Relaxed structures from a DFT study of Mo on Au's site at the 1/2⟨110⟩ 60° dislocation in Au (Fm-3m)

They can include metastable forms and reference structures, such as a clean host or a free molecule. Learned potentials proposed many of the starting structures, and made any amorphous part.

The defect in the dipole's cell (Au629Mo), relaxed in PBEsol with the first 429 atoms held:
630
Lattice="43.9403 0 -0.7218 1.2405 28.2963 0.7132 0 0 8.6613" pbc="T T T"
Au 30.898 0.944 -0.379
Au 25.762 1.048 -0.359
Au 20.598 1.246 -0.286
Au 27.482 3.318 -0.309
Au 32.586 3.256 -0.284
Au 22.343 3.484 -0.265
Au 37.706 3.279 -0.156
Au 29.203 5.614 -0.243
Au 34.266 5.583 -0.192
Au 24.117 5.735 -0.234
Au 30.933 7.942 -0.177
Au 25.957 8.037 -0.189
Au 40.888 8.031 -0.162
Au 39.33 5.637 -0.109
Au 35.922 7.942 -0.146
Au 32.637 10.303 -0.128
Au 27.719 10.375 -0.126
Au 29.42 12.727 -0.066
Au 42.842 3.41 -0.025
Au 24.541 12.894 -0.036
Au 26.217 15.231 0.034
Au 21.354 15.452 0.074
Au 27.898 17.572 0.098
Au 23.052 17.79 0.144
Au 24.841 20.127 0.2
Au 19.93 20.302 0.224
Au 26.924 22.434 0.218
Au 3.418 10.666 0.269
Au 21.758 22.606 0.272
Au 23.527 24.86 0.304
Au 25.272 27.098 0.326
Au 1.867 8.208 0.388
Au 20.11 27.293 0.397
Au 0.494 5.775 0.713
Au 2.457 1.239 0.805
Au 4.097 3.591 0.917
Au 28.332 0.979 1.065
Au 23.183 1.144 1.118
Au 7.662 1.351 1.085
Au 30.035 3.273 1.136
Au 18.012 1.334 1.193
Au 12.848 1.4 1.218
Au 35.143 3.259 1.212
Au 24.919 3.391 1.15
Au 19.751 3.582 1.217
Au 31.735 5.588 1.218
Au 26.666 5.664 1.198
Au 21.545 5.822 1.233
Au 5.761 5.899 1.224
Au 43.357 8.107 1.224
Au 9.334 3.659 1.262
Au 14.542 3.7 1.284
Au 36.798 5.597 1.295
Au 16.305 5.97 1.303
Au 33.429 7.931 1.283
Au 28.44 7.978 1.257
Au 38.409 7.977 1.301
Au 23.492 8.119 1.263
Au 18.646 8.322 1.307
Au 30.175 10.324 1.317
Au 25.274 10.454 1.323
Au 40.27 3.332 1.357
Au 41.872 5.698 1.374
Au 11.007 5.981 1.366
Au 9.122 8.33 1.445
Au 13.89 8.419 1.369
Au 20.42 10.669 1.357
Au 15.572 10.831 1.417
Au 26.977 12.796 1.392
Au 22.11 13.006 1.426
Au 10.721 10.801 1.496
Au 12.356 13.234 1.533
Au 17.24 13.196 1.471
Au 28.654 15.142 1.455
Au 23.786 15.341 1.499
Au 18.917 15.545 1.533
Au 5.866 10.718 1.619
Au 7.485 13.149 1.627
Au 9.132 15.587 1.625
Au 14.023 15.634 1.564
Au 25.477 17.678 1.568
Au 20.619 17.889 1.6
Au 10.79 18.008 1.618
Au 15.715 18.008 1.606
Au 27.253 20.022 1.619
Au 7.477 20.34 1.625
Au 12.456 20.394 1.639
Au 9.081 22.722 1.625
Au 7.237 27.334 1.633
Au 4.296 8.295 1.67
Au 22.399 20.224 1.661
Au 17.445 20.357 1.665
Au 24.326 22.521 1.693
Au 14.144 22.739 1.703
Au 19.211 22.674 1.725
Au 26.117 24.762 1.71
Au 10.732 25.063 1.705
Au 27.858 27.006 1.732
Au 20.953 24.951 1.775
Au 15.841 25.058 1.786
Au 22.688 27.201 1.808
Au 12.407 27.382 1.825
Au 17.54 27.356 1.858
Au 1.488 3.501 2.22
Au 3.093 5.848 2.314
Au 5.052 1.319 2.366
Au 30.898 0.944 2.508
Au 25.762 1.048 2.528
Au 20.598 1.246 2.601
Au 10.262 1.38 2.627
Au 27.482 3.318 2.578
Au 32.586 3.256 2.603
Au 22.343 3.484 2.622
Au 6.723 3.623 2.591
Au 29.203 5.614 2.644
Au 15.429 1.388 2.66
Au 37.706 3.279 2.731
Au 11.938 3.695 2.737
Au 17.148 3.66 2.698
Au 34.266 5.583 2.695
Au 24.117 5.735 2.653
Au 18.942 5.908 2.709
Au 30.933 7.942 2.711
Au 35.922 7.942 2.741
Au 25.957 8.037 2.698
Au 40.888 8.031 2.725
Au 21.054 8.219 2.725
Au 39.33 5.637 2.779
Au 8.383 5.939 2.796
Au 13.651 5.997 2.784
Au 11.514 8.386 2.846
Au 16.263 8.397 2.781
Au 32.637 10.303 2.759
Au 27.719 10.375 2.761
Au 22.843 10.556 2.78
Au 17.998 10.77 2.828
Au 29.42 12.727 2.821
Au 42.842 3.41 2.863
Au 13.146 10.839 2.897
Au 24.541 12.894 2.851
Au 19.678 13.114 2.891
Au 14.798 13.238 2.943
Au 26.217 15.231 2.922
Au 6.713 8.3 2.967
Au 8.297 10.752 2.992
Au 9.92 13.196 3.019
Au 21.354 15.452 2.961
Au 11.576 15.624 3.033
Au 16.472 15.608 2.99
Au 27.898 17.572 2.985
Au 23.052 17.79 3.031
Au 18.173 17.963 3.049
Au 6.548 22.679 3.028
Au 4.653 27.264 2.984
Au 5.044 13.1 3.134
Au 6.69 15.538 3.118
Au 8.333 17.971 3.086
Au 13.252 18.023 3.052
Au 24.841 20.127 3.087
Au 19.93 20.302 3.111
Au 9.963 20.378 3.069
Au 14.952 20.387 3.098
Au 26.924 22.434 3.105
Au 11.613 22.74 3.112
Au 8.168 25.039 3.072
Au 3.418 10.666 3.156
Au 21.758 22.606 3.159
Au 16.676 22.719 3.165
Au 23.527 24.86 3.191
Au 18.393 25.019 3.232
Au 13.289 25.069 3.204
Au 25.272 27.098 3.213
Au 9.827 27.364 3.191
Au 1.867 8.208 3.275
Au 20.11 27.293 3.284
Au 14.975 27.384 3.3
Au 0.494 5.775 3.6
Au 2.457 1.239 3.692
Au 4.097 3.591 3.804
Au 28.332 0.979 3.952
Au 23.183 1.144 4.005
Au 7.662 1.351 3.972
Au 30.035 3.273 4.023
Au 24.919 3.391 4.037
Au 18.012 1.334 4.08
Au 12.848 1.4 4.105
Au 35.143 3.259 4.099
Au 19.751 3.582 4.104
Au 9.334 3.659 4.149
Au 31.735 5.588 4.105
Au 26.666 5.664 4.085
Au 21.545 5.822 4.12
Au 5.761 5.899 4.111
Au 28.44 7.978 4.144
Au 43.357 8.107 4.111
Au 40.27 3.332 4.244
Au 14.542 3.7 4.171
Au 36.798 5.597 4.182
Au 16.305 5.97 4.191
Au 33.429 7.931 4.17
Au 38.409 7.977 4.188
Au 23.492 8.119 4.15
Au 18.646 8.322 4.194
Au 30.175 10.324 4.204
Au 25.274 10.454 4.21
Au 20.42 10.669 4.245
Au 41.872 5.698 4.261
Au 11.007 5.981 4.253
Au 9.122 8.33 4.332
Au 13.89 8.419 4.257
Au 15.572 10.831 4.304
Au 26.977 12.796 4.279
Au 22.11 13.006 4.313
Au 28.654 15.142 4.342
Au 10.721 10.801 4.383
Au 12.356 13.234 4.42
Au 17.24 13.196 4.358
Au 23.786 15.341 4.386
Au 18.917 15.545 4.42
Au 5.866 10.718 4.506
Au 7.485 13.149 4.514
Au 9.132 15.587 4.512
Au 14.023 15.634 4.451
Au 25.477 17.678 4.455
Au 20.619 17.889 4.487
Au 10.79 18.008 4.505
Au 15.715 18.008 4.493
Au 27.253 20.022 4.506
Au 22.399 20.224 4.548
Au 7.477 20.34 4.512
Au 12.456 20.394 4.526
Au 9.081 22.722 4.512
Au 7.237 27.334 4.52
Au 4.296 8.295 4.557
Au 17.445 20.357 4.552
Au 24.326 22.521 4.58
Au 14.144 22.739 4.59
Au 19.211 22.674 4.612
Au 26.117 24.762 4.597
Au 10.732 25.063 4.592
Au 27.858 27.006 4.62
Au 20.953 24.951 4.662
Au 15.841 25.058 4.673
Au 22.688 27.201 4.695
Au 12.407 27.382 4.712
Au 17.54 27.356 4.746
Au 1.488 3.501 5.107
Au 3.093 5.848 5.201
Au 5.052 1.319 5.253
Au 30.898 0.944 5.395
Au 25.762 1.048 5.415
Au 20.598 1.246 5.488
Au 10.262 1.38 5.514
Au 15.429 1.388 5.547
Au 27.482 3.318 5.465
Au 32.586 3.256 5.49
Au 22.343 3.484 5.51
Au 6.723 3.623 5.478
Au 29.203 5.614 5.531
Au 24.117 5.735 5.54
Au 37.706 3.279 5.618
Au 11.938 3.695 5.624
Au 17.148 3.66 5.586
Au 34.266 5.583 5.582
Au 18.942 5.908 5.596
Au 30.933 7.942 5.598
Au 35.922 7.942 5.628
Au 25.957 8.037 5.586
Au 40.888 8.031 5.612
Au 21.054 8.219 5.612
Au 32.637 10.303 5.647
Au 27.719 10.375 5.648
Au 39.33 5.637 5.666
Au 8.383 5.94 5.683
Au 13.651 5.997 5.671
Au 11.514 8.386 5.733
Au 16.263 8.397 5.668
Au 22.843 10.556 5.667
Au 17.998 10.77 5.715
Au 29.42 12.727 5.709
Au 24.541 12.894 5.738
Au 42.842 3.41 5.75
Au 13.145 10.839 5.784
Au 19.678 13.114 5.778
Au 14.798 13.238 5.83
Au 26.217 15.231 5.809
Au 21.354 15.452 5.848
Au 6.713 8.3 5.855
Au 8.297 10.752 5.879
Au 9.92 13.196 5.906
Au 11.576 15.624 5.92
Au 16.472 15.608 5.877
Au 27.898 17.572 5.872
Au 23.052 17.79 5.918
Au 13.252 18.023 5.939
Au 18.173 17.963 5.936
Au 6.548 22.679 5.916
Au 4.653 27.264 5.871
Au 3.418 10.666 6.043
Au 5.044 13.1 6.021
Au 6.69 15.538 6.005
Au 8.333 17.971 5.973
Au 24.841 20.127 5.974
Au 19.93 20.302 5.998
Au 9.963 20.378 5.956
Au 14.952 20.387 5.985
Au 26.924 22.434 5.992
Au 21.758 22.606 6.046
Au 11.613 22.74 5.999
Au 8.168 25.039 5.959
Au 16.676 22.719 6.052
Au 23.527 24.86 6.078
Au 18.393 25.019 6.119
Au 13.289 25.069 6.091
Au 25.272 27.098 6.1
Au 9.827 27.364 6.078
Au 1.867 8.208 6.162
Au 20.11 27.293 6.171
Au 14.975 27.384 6.187
Au 0.494 5.775 6.487
Au 2.457 1.239 6.579
Au 4.097 3.591 6.692
Au 28.332 0.979 6.839
Au 23.183 1.144 6.893
Au 7.662 1.351 6.859
Au 30.035 3.273 6.91
Au 24.919 3.391 6.925
Au 18.012 1.334 6.968
Au 12.848 1.4 6.992
Au 35.143 3.259 6.987
Au 19.751 3.582 6.991
Au 9.334 3.659 7.037
Au 31.735 5.588 6.992
Au 26.666 5.664 6.973
Au 21.545 5.822 7.007
Au 5.761 5.899 6.998
Au 28.44 7.978 7.031
Au 23.492 8.119 7.038
Au 43.357 8.107 6.999
Au 40.27 3.332 7.131
Au 14.542 3.7 7.058
Au 36.798 5.597 7.069
Au 41.872 5.698 7.149
Au 11.007 5.981 7.14
Au 16.305 5.97 7.078
Au 33.429 7.931 7.057
Au 38.409 7.977 7.075
Au 18.646 8.322 7.081
Au 13.89 8.419 7.144
Au 30.175 10.324 7.091
Au 25.274 10.454 7.098
Au 20.42 10.669 7.131
Au 9.122 8.33 7.219
Au 15.572 10.831 7.191
Au 26.977 12.796 7.167
Au 22.11 13.006 7.2
Au 17.24 13.196 7.245
Au 28.654 15.142 7.23
Au 10.721 10.801 7.27
Au 12.356 13.234 7.307
Au 23.786 15.341 7.274
Au 18.917 15.545 7.307
Au 14.023 15.634 7.338
Au 25.477 17.678 7.343
Au 4.296 8.295 7.444
Au 5.866 10.718 7.393
Au 7.485 13.149 7.402
Au 9.132 15.587 7.399
Au 20.619 17.889 7.374
Au 10.79 18.008 7.392
Au 15.715 18.008 7.38
Au 27.253 20.022 7.394
Au 22.399 20.224 7.435
Au 7.477 20.34 7.399
Au 12.456 20.394 7.413
Au 17.445 20.357 7.439
Au 9.081 22.722 7.399
Au 7.237 27.334 7.407
Au 24.326 22.521 7.468
Au 14.144 22.739 7.477
Au 19.211 22.674 7.499
Au 26.117 24.762 7.485
Au 20.953 24.951 7.549
Au 10.732 25.063 7.479
Au 27.858 27.006 7.507
Au 15.841 25.058 7.56
Au 22.688 27.201 7.582
Au 12.407 27.382 7.599
Au 17.54 27.356 7.633
Au 1.488 3.502 7.994
Au 5.052 1.319 8.14
Au 3.093 5.848 8.088
Au 10.262 1.38 8.401
Au 15.429 1.388 8.434
Au 6.723 3.623 8.365
Au 11.938 3.695 8.511
Au 17.148 3.66 8.472
Au 18.942 5.908 8.483
Au 21.054 8.219 8.499
Au 8.383 5.939 8.569
Au 13.651 5.997 8.558
Au 11.514 8.386 8.62
Au 16.263 8.397 8.555
Au 22.843 10.556 8.554
Au 17.998 10.77 8.602
Au 6.713 8.3 8.741
Au 13.146 10.839 8.671
Au 19.678 13.114 8.665
Au 14.798 13.238 8.717
Au 8.297 10.752 8.766
Au 9.92 13.196 8.793
Au 11.576 15.624 8.807
Au 16.472 15.608 8.764
Au 13.252 18.023 8.826
Au 18.173 17.963 8.823
Au 9.963 20.378 8.843
Au 6.548 22.679 8.802
Au 8.168 25.039 8.846
Au 4.653 27.264 8.757
Au 5.044 13.1 8.908
Au 6.69 15.538 8.892
Au 8.333 17.971 8.86
Au 14.952 20.387 8.872
Au 11.613 22.74 8.886
Au 16.676 22.719 8.939
Au 18.393 25.019 9.006
Au 13.289 25.069 8.977
Au 9.827 27.364 8.965
Au 14.975 27.384 9.074
Au 36.048 0.956 -0.284
Au 42.461 10.472 -0.263
Au 44.091 12.922 -0.319
Au 37.559 10.348 -0.158
Au 39.203 12.784 -0.184
Au 40.844 15.229 -0.195
Au 42.49 17.637 -0.215
Au 41.216 1.045 -0.062
Au 34.318 12.698 -0.105
Au 35.982 15.133 -0.089
Au 37.61 17.609 -0.06
Au 31.096 15.092 -0.016
Au 32.748 17.484 0.03
Mo 39.197 20.008 -0.039
Au 29.647 19.939 0.143
Au 34.398 19.929 0.071
Au 32.202 22.33 0.14
Au 37.532 22.343 0.091
Au 33.929 24.626 0.176
Au 28.717 24.679 0.227
Au 39.138 24.7 0.277
Au 30.441 26.946 0.262
Au 35.609 26.942 0.274
Au 1.796 15.387 0.372
Au 40.823 26.982 0.559
Au 42.819 22.465 0.654
Au 44.379 24.814 0.713
Au 33.466 0.942 1.087
Au 40.011 10.402 1.246
Au 41.644 12.844 1.2
Au 43.292 15.283 1.176
Au 38.638 0.978 1.285
Au 35.101 10.313 1.307
Au 36.763 12.733 1.304
Au 38.41 15.182 1.305
Au 40.018 17.643 1.31
Au 41.588 20.025 1.273
Au 31.87 12.694 1.362
Au 33.54 15.09 1.394
Au 35.176 17.516 1.43
Au 36.811 19.98 1.446
Au 43.802 1.139 1.451
Au 30.322 17.502 1.509
Au 34.852 22.336 1.543
Au 40.057 22.376 1.549
Au 2.062 27.17 1.473
Au 32.025 19.905 1.555
Au 29.551 22.365 1.622
Au 4.008 22.617 1.554
Au 31.323 24.632 1.637
Au 36.526 24.655 1.623
Au 5.605 24.983 1.561
Au 4.243 15.476 1.739
Au 5.879 17.917 1.688
Au 2.529 20.204 1.72
Au 33.024 26.925 1.696
Au 0.97 10.564 1.813
Au 2.596 13.027 1.766
Au 38.204 26.965 1.81
Au 0.985 17.744 1.855
Au 41.753 24.689 2.019
Au 43.404 27.066 2.122
Au 36.046 0.958 2.601
Au 42.461 10.469 2.623
Au 44.09 12.923 2.569
Au 44.027 20.101 2.568
Au 37.558 10.348 2.73
Au 39.203 12.786 2.703
Au 40.844 15.232 2.69
Au 42.467 17.653 2.673
Au 41.217 1.045 2.823
Au 34.318 12.697 2.781
Au 35.976 15.119 2.797
Au 37.59 17.558 2.839
Au 39.191 20.023 2.818
Au 31.095 15.092 2.872
Au 32.749 17.483 2.915
Au 3.031 24.905 2.949
Au 29.64 19.939 3.027
Au 34.405 19.927 2.958
Au 32.192 22.33 3.027
Au 37.446 22.38 2.992
Au 1.453 22.537 2.951
Au 5 20.283 3.094
Au 33.924 24.626 3.06
Au 28.719 24.68 3.115
Au 30.442 26.946 3.149
Au 3.43 17.844 3.204
Au 39.13 24.688 3.164
Au 35.604 26.944 3.162
Au 1.797 15.386 3.26
Au 40.817 26.982 3.443
Au 42.8 22.457 3.53
Au 44.382 24.81 3.598
Au 33.465 0.945 3.975
Au 40.011 10.4 4.133
Au 41.645 12.841 4.088
Au 43.286 15.29 4.061
Au 38.637 0.975 4.173
Au 35.1 10.313 4.195
Au 31.869 12.692 4.249
Au 36.762 12.732 4.192
Au 38.413 15.169 4.194
Au 40.021 17.616 4.213
Au 41.581 20.024 4.179
Au 43.801 1.139 4.338
Au 33.538 15.086 4.282
Au 35.167 17.513 4.32
Au 30.324 17.503 4.397
Au 32.012 19.904 4.437
Au 36.796 19.976 4.356
Au 34.826 22.335 4.432
Au 4.006 22.617 4.442
Au 5.604 24.983 4.449
Au 2.062 27.172 4.36
Au 29.546 22.363 4.511
Au 40.082 22.417 4.473
Au 31.322 24.631 4.525
Au 36.523 24.666 4.514
Au 4.245 15.475 4.626
Au 5.881 17.917 4.576
Au 2.543 20.204 4.61
Au 33.024 26.925 4.585
Au 0.969 10.565 4.701
Au 2.597 13.024 4.653
Au 0.974 17.747 4.738
Au 38.202 26.971 4.695
Au 41.765 24.702 4.903
Au 43.405 27.066 5.008
Au 44.014 20.102 5.448
Au 36.045 0.958 5.492
Au 42.462 10.467 5.513
Au 44.09 12.927 5.455
Au 37.558 10.348 5.617
Au 39.203 12.783 5.59
Au 40.842 15.237 5.586
Au 42.464 17.652 5.567
Au 41.216 1.044 5.711
Au 34.318 12.697 5.67
Au 35.976 15.121 5.687
Au 37.593 17.559 5.705
Au 31.097 15.092 5.759
Au 32.749 17.485 5.806
Au 34.398 19.928 5.841
Au 39.177 20.048 5.776
Au 37.438 22.391 5.845
Au 1.447 22.535 5.839
Au 3.029 24.903 5.836
Au 29.641 19.939 5.921
Au 32.2 22.33 5.912
Au 33.928 24.626 5.95
Au 5.003 20.282 5.988
Au 28.718 24.679 6.002
Au 30.442 26.946 6.036
Au 35.608 26.939 6.049
Au 1.797 15.387 6.144
Au 3.426 17.845 6.088
Au 39.138 24.69 6.053
Au 40.817 26.981 6.332
Au 42.785 22.457 6.414
Au 44.379 24.806 6.486
Au 33.467 0.94 6.859
Au 43.292 15.285 6.947
Au 40.011 10.4 7.02
Au 41.644 12.845 6.971
Au 38.638 0.976 7.059
Au 35.101 10.312 7.082
Au 31.87 12.695 7.136
Au 36.761 12.733 7.08
Au 38.41 15.178 7.084
Au 40.011 17.647 7.12
Au 41.577 20.024 7.087
Au 43.806 1.142 7.226
Au 33.541 15.09 7.17
Au 35.179 17.521 7.208
Au 2.06 27.171 7.247
Au 30.322 17.502 7.285
Au 32.024 19.906 7.324
Au 36.799 19.999 7.258
Au 34.849 22.339 7.327
Au 4.009 22.617 7.329
Au 5.604 24.984 7.335
Au 29.556 22.365 7.397
Au 40.066 22.378 7.379
Au 31.325 24.631 7.412
Au 36.53 24.649 7.416
Au 2.597 13.027 7.54
Au 4.243 15.476 7.513
Au 5.877 17.916 7.462
Au 2.524 20.205 7.492
Au 33.024 26.925 7.471
Au 0.97 10.566 7.587
Au 0.982 17.746 7.621
Au 38.201 26.966 7.58
Au 41.766 24.699 7.787
Au 43.412 27.071 7.895
Au 44.023 20.101 8.337
Au 1.451 22.54 8.721
Au 3.032 24.905 8.722
Au 4.994 20.282 8.87
Au 3.427 17.845 8.977
